Simulation summary

When SiH(NMe2)3 adsorbed on bare anatase TiO2(101) (coverage 0.86 per nm², reacted: its Si on 1 O, rearranged, and in the adsorbate 1 Si-H bond opened and 1 N-H bond formed) is calculated with RPBE-D3//r²SCAN+rVV10 (remark: not checked against measurements; electrons probably enter the slab's conduction band, so it's sensitive to the cell and method; other products may be lower), the adsorption energy of the reacted state relative to the gas-phase molecule (negative if exothermic) is -1.82 eV. When [NiF3(H2O)3]⁻(aq) (octahedral structure, 2S + 1 = 3) is calculated with ωB97M-V/SMD//B3LYP-D4 with no outer waters, the Ni–F Wiberg bond index (min) is 0.19, the maximum Ni–F Wiberg bond index is 0.20, the lowest Ni–H2O bond order (Wiberg) is 0.12 and the WBI_max(Ni–OH₂) is 0.13. We ran a mean-field microkinetic model on rev-vdW-DF2 (worse than guessing on published processes) on rhodium thermal ALD on Rh(111), metal precursor [RhCl(CO)2]2, second reactant O2, third reactant H2 (doses: 10 Pa for 2 s then 100 Pa for 10 s then 100 Pa for 10 s, with 5 s purges) (remark: this model missed its lab check; the model has no sink for the precursor's carbon, so any that stays limits growth; self-limited growth) and found that its net per-cycle Rh growth at 100 °C is 1.1 atoms/nm² and its net per-cycle Rh growth at 200 °C is 4.5 atoms/nm². We ran HISS + transition-state theory with a kT/h prefactor on a Si dangling bond (backed by two Ge and one O) near the interface of HfO2/SiO2 on Si0.75Ge0.25(001) strained to Si (0.4 Å into the Si0.75Ge0.25 from interface 4, the lower (001) face of Si0.75Ge0.25 against SiO2, total charge 0, reaction: Si-H + H2O → Si-OH + H2) (remark: one path at one site in one model; the molecule starts bonded to another atom; more than one step, with one saddle converged; not checked against measurements) and found that its log₁₀ of the forward reaction rate (s⁻¹) including zero-point energy at 125 °C is -18.4 and its log₁₀ of the forward reaction rate (s⁻¹) including zero-point energy at 400 °C is -5.4.